Computed values

formula & symmetry & system & method & remark & d$_{min}$(O–O) [Å] & d$_{min}$(O–Si) [Å] & d$_{min}$(O–Mo) [Å] & d$_{min}$(Si–Si) [Å] & d$_{min}$(Si–Mo) [Å] & d$_{min}$(Mo–Mo) [Å] \\
\hline
cubic Mo$_{3}$Si & Pm$\bar{3}$n & O atoms randomly occupying interstitial sites, 6.2 for every 100 atomic sites of the perfect crystal & PBEsol & the interstitials may not be on their most stable site; not fully relaxed & 2.35 & 1.68 & 2.00 & 3.59 & 2.48 & 2.27 \\